{"compound": "HgZn4S3Te2", "space_group": "R3m", "system": "(11-20) surface, 8.1 Å film", "method": "HSE06", "electron affinity [eV]": 3.7}